Computed values

Task: estimate the HSE06 result for KLi3AgNBr2 (R3m, No. 160) (remark: doubtful: it includes the strain energy of another functional's geometry).
Answer: ΔH_mix relative to KLi4NBr2 (R-3m) and KAg4NBr2 (R-3m) -41.59 meV per atom

Q: What does PBEsol give for Ca2RhSi (Amm2, No. 38)?
A: The ν_VRH is 0.308, the longitudinal wave speed cL in a polycrystal is 4.619 km/s, the transverse sound velocity vt of the polycrystalline aggregate is 2.431 km/s and the Debye temperature (elastic) is 282.8 K.